Simulation summary

monolayer of MoS2, one impact of a neutral 35 eV Ar atom, incident along the normal, aimed at a point 0.1 Å from the middle of the widest gap between the top atoms, on a line that passes 1.73 Å from S at the top and 1.87 Å from S at the top, slab at 0 K; r²SCAN molecular dynamics (remark: not checked against measurements; one trajectory, not a mean); kinetic energy of the transmitted Ar 9.03 eV; share of its energy that the transmitted Ar keeps 25.8 %; exit angle of the transmitted Ar (from the normal) 4 degrees; scattering angle of the transmitted Ar (from its incident direction) 4 degrees